First-principles data

When the (110) face of hafnium tantalum boride HfTaB2 in P4/mmm (thickness t = 4.7 Å) is calculated with r2SCAN meta-GGA, the density of states within about 0.2 eV of the Fermi energy is 0.498 states/eV per atom.
We ran DFT (PBEsol) on the (110) face of intermetallic Mn2NiZn in P4/mmm (thickness t = 6.1 Å) and found that its density of states within about 0.2 eV of the Fermi energy is 0.584 states/eV per atom, its spin polarization near the Fermi level is -24.74 % and its largest local spin magnetic moment μ_spin is 3.492 μ_B.
We ran DFT (PBE) on the (001) surface of Mn2Ru3 in Immm (6.6 Å film) (remark: not the ground state) and found that its density of states within about 0.2 eV of the Fermi energy is 1.345 states/eV per atom, its spin polarization near the Fermi level is 19.55 % and its largest local spin magnetic moment μ_spin is 2.238 μ_B.
We ran DFT (PBEsol) on the (100) surface of HfCoNiSi2 in I-4m2 (5.6 Å film) and found that its density of states within about 0.2 eV of the Fermi energy is 0.960 states/eV per atom, its spin polarization near the Fermi level is -3.38 % and its largest local spin magnetic moment μ_spin is 0.180 μ_B.